Calculations on thermal ALD of Ir on Ir(100) from Ir(acac)3, then O2 (doses: 10 Pa for 2 s then 100 Pa for 10 s, with 5 s purges, acac: acetylacetonate) with a mean-field microkinetic model on RPBE//rev-vdW-DF2 (worse than guessing on published processes) (remark: this model missed its lab check; the model has no sink for the precursor's carbon, so any that stays limits growth; saturation is unsure, as dense layers rebuild the surface; etching; that may be false, as this functional puts deposition too far uphill; etching may be this functional's error) yield a net growth per cycle (GPC) of Ir at 100 °C of -20000 atoms/nm², a net growth per cycle (GPC) of Ir at 200 °C of -1.2e+07 atoms/nm², a net growth per cycle (GPC) of Ir at 300 °C of -8.8e+06 atoms/nm² and a net growth per cycle (GPC) of Ir at 400 °C of -6.5e+06 atoms/nm².